Simulation summary

PET-MAD-S 1.6 (machine-learned potential) run on W3MoGeSi7 (space group P4mm) finished: elastic constant C44 = 181.3 GPa, Poisson's ratio (Hill average) = 0.163, longitudinal speed of sound in a polycrystal = 6.705 km/s, transverse speed of sound in a polycrystal = 4.255 km/s, elastic Debye temperature = 584.8 K
DFT (PBEsol) run on trigonal Al3HfMnTiZr (space group P3m1, #156) finished: net moment = 0.18 μB/atom
DFT (r2SCAN) run on triclinic AlAsGaIn2Sb3 (space group P1, #1) finished: calculated band gap = 0.49 eV
DFT (r2SCAN) run on monoclinic PZT 50/50 (Pb2ZrTiO6) (space group Cm, #8) finished: hole mass (harmonic mean over directions) = 0.594 m_e
HISS+SOC run on tetragonal InPt6Si (space group P4/mmm, #123) finished: calculated band gap = 0.00 eV
DFT (LDA) run on Sc3Ir2Cu (space group Cmmm) finished: calculated band gap = 0.00 eV
hybrid DFT (HSE06) run on tetragonal CdMg2S4Zn (space group I-4, #82) finished: calculated band gap = 3.54 eV
DFT (r2SCAN) run on Ba2SrAl2As4 (space group C2/m) finished: energy of formation = -1.16 eV/atom